DFT results

BiYMg2O6 [R3], neutral Vac(Y) center, supercell of 40 atoms | optB86b-vdW | net spin moment of the cell: 3 μB | largest spin moment on one atom: 0.544 μB
(0001)-oriented Au2PdMg4 surface [R-3m], slab thickness = 7.3 Å | HSEsol (remark: doubtful) | work function: 3.48 eV
(001)-oriented SnVS4 surface [P21/c], slab thickness = 6.2 Å | PBEsol | magnetic moment: 0.17 μB per atom
TiLa3Sb5 [P63/mcm], As(Sb) center (8-fold site), substitution level 1/20 | MACE-MPA-0 (machine-learned potential) | substitution energy: -0.17 eV
MnCu4Si2S7 [P1] | r2SCAN | lattice constant a: 5.325 Å | lattice constant b: 6.346 Å | lattice constant c: 8.297 Å
(11-20)-oriented ZnSnSbBi surface [R3m], slab thickness = 9.1 Å | MACE-MPA-0 (machine-learned potential) | surface energy: 0.28 J/m²
(11-20)-oriented NiRu3Mo2 surface [P-6m2], slab thickness = 5.4 Å | PBEsol | magnetic moment: 0.00 μB per atom
(100)-oriented Cu2YbSi2 surface [I4/mmm], slab thickness = 3.9 Å | HSE06 | work function: 3.97 eV
tetragonal MoGe2, Pb(Mo) center, substitution level 1/9 | HSE06 | density of states within about 0.4 eV of the Fermi level: 0.246 states/eV per atom
HfPdAs [P-62m] | r2SCAN+SOC | density of states within about 0.2 eV of the Fermi level: 0.592 states/eV per atom
Hf2TiRu6Fe3C3 [C2/m] | r2SCAN | mean distance from Hf to its 12 nearest neighbours: 2.809 Å | mean distance from Ti to its 12 nearest neighbours: 2.785 Å
Co5Pd [P-3m1], Pt substituting for Pd, 25% Pt | PBEsol | lattice constant a: 2.535 Å | lattice constant c: 24.32 Å | mean distance from the doped site to its 12 nearest neighbours: 2.650 Å | change in volume per atom: 0.532 %
ThSiSe [I4/mmm] | PBEsol (remark: doubtful) | density of states within about 0.4 eV of the Fermi level: 0.213 states/eV per atom
(11-20)-oriented NiRu surface [P3m1], slab thickness = 3.9 Å | PET-OMat-S (machine-learned potential) | surface energy: 2.58 J/m²
AuCu3-type Pb3U [Pm-3m] | optPBE-vdW (remark: not the ground state) | magnetic moment: 0.65 μB per atom
MnV2Si6 [C222] | PBEsol | density of states within about 0.4 eV of the Fermi level: 0.430 states/eV per atom | spin polarisation near the Fermi level: -12.75 % | largest spin moment on one atom: 0.460 μB
Ca6AgGa5 [Cmmm], (010) surface, 23.0 Å film | r2SCAN | surface energy: 0.82 J/m²
antiperovskite La3InN [Pm-3m], C substituting for N, 12.5% C | PBEsol | density of states within about 0.4 eV of the Fermi level: 0.571 states/eV per atom
BaTiV2O8 [C2/m] | HISS | theoretical widest gap near the Fermi level: 4.558 eV | theoretical gap between filled and empty levels: 4.558 eV
(001)-oriented RuNb2Ta2 surface [I4/mmm], slab thickness = 16.3 Å | r2SCAN | surface energy: 3.29 J/m²
Ga2Ca2O5 [Ima2] | M05-2X | theoretical widest gap near the Fermi level: 7.590 eV | theoretical gap between filled and empty levels: 7.590 eV
Ga2Zr [Cmmm] | r2SCAN | density of states within about 0.4 eV of the Fermi level: 0.333 states/eV per atom
RbNa2AcI6 [R3], neutral Na vacancy (site 2 of 2), 30-atom cell, from the pure elements | r2SCAN+rVV10 (remark: doubtful: it includes the strain energy of another functional's geometry) | formation energy: 4.13 eV
In2Ti6N, (111) thin film, around 10 Å in thickness, indices relative to the ordered structure's axes, outermost In exchanged for Al | PBEsol+DMFT | largest lasting moment of a d shell in the paramagnet: 0.448 μB | largest instantaneous moment of a d shell: 1.668 μB | mass enhancement of the quasiparticles: 1.385
SnCdAg2S2Se2 [Fmm2], Zn(Ag) center, doped with 12.5% zinc | r2SCAN | lattice constant a: 8.249 Å | lattice constant b: 8.468 Å | lattice constant c: 11.97 Å | mean distance from the doped site to its 4 nearest neighbours: 2.426 Å | change in volume per atom: -0.399 %
Mo2VNbB4 [Amm2] | PBEsol | elastic Debye temperature: 797.1 K
CuCa2O3 [Immm] | SOGGA | density of states within about 0.4 eV of the Fermi level: 0.131 states/eV per atom
Ga2Te5 [Cmc21], 2D form, thickness of 2 layers | HSE12s (remark: doubtful) | ionization energy: 5.29 eV
LaBaAsSe [R3m] | HSE06 | volume: 32.9 Å³ per atom
wolframite-type VInO4 [P2/c], Fe(V) center, substitution level 1/4 | PBE0 | theoretical widest gap near the Fermi level: 3.245 eV | theoretical gap between filled and empty levels: 3.245 eV | net spin moment of the cell: 3 μB | largest spin moment on one atom: 2.572 μB
AlRbC2O6 [R-3], Co(Al) center, substitution level 1/4 | r2SCAN+rVV10 | substitution energy: 5.91 eV
GaSc4GeC2 [P-6m2] | MACE-MPA-0 (machine-learned potential) | shear modulus (Hill average): 58.73 GPa | Young's modulus (Hill average): 143.0 GPa | elastic constant C11: 164.1 GPa | elastic constant C12: 58.92 GPa | elastic constant C13: 36.59 GPa | elastic constant C33: 168.3 GPa